Simulation summary

At the HSE06 on r2SCAN geometries level, a Ga atom (bonded to 4 O; 3.57 Å from the defect) at an O vacancy (charge +2; the missing O was bonded to 2 In and 1 Zn; nearest metals Zn at 2.8 Å, In at 2.9 Å, Zn at 3.2 Å, In at 3.3 Å and Ga at 3.6 Å) in amorphous InGaZnO4 of low density (5.53 g/cm³) (remark: such values missed their lab check; a learned potential made the glass) shows a C_Q (e²qQ/h) of ⁷¹Ga of -9.4 MHz.
At the HSE06 on r2SCAN geometries level, a Ga atom (bonded to 5 O; 3.38 Å from the defect) at an O vacancy holding two H (charge +2; as one H on metal and a hydroxyl; the missing O was bonded to 3 Ga; nearest metals Ga at 1.8 Å, Ga at 1.9 Å, Ga at 2.2 Å, Ga at 2.8 Å and Ga at 2.9 Å) in amorphous Ga2O3 (remark: such values missed their lab check; a learned potential made the glass) shows a C_Q (e²qQ/h) of ⁷¹Ga of -17.5 MHz.